Computed values

[DD-PBE0 on HSE06 geometries] cubic diamond (carbon), complex formed by a substitutional S atom and a substitutional N atom, charge 0, spin 1/2, about Cs symmetry, nucleus: C with 3 C at 1.50 to 1.54 Å and 1 S at 1.68 Å, 1.68 Å from the atom with the most spin, mean of 2 alike (remark: this charge is never the stable one): A_iso(¹³C) = 58.8 MHz, b(¹³C) (where A∥ = a + 2b) = 3.22 MHz, spin-up minus spin-down electron count in the atom's Voronoi cell = 0.042 electrons
[hybrid DFT (HSE06)] 4H-SiC [P63mc], vanadium (V, which isn't a vacancy) on Si's site next to interstitial F, 4H polytype, charge -1, spin 1/2, on the hexagonal site of Si, about Cs symmetry, nucleus: C with 3 Si at 1.85 to 1.87 Å and 1 V at 1.99 Å, 1.99 Å from the atom with the most spin (remark: a mean over unlike nuclei or directions): A_iso(¹³C) = -16.3 MHz, b(¹³C) (where A∥ = a + 2b) = -1.29 MHz, spin-up minus spin-down electron count in the atom's Voronoi cell = -0.002 electrons, site-projected net spin of s character (PAW sphere) = -0.003 electrons, Np↑ − Np↓ in the atom's PAW sphere = -0.013 electrons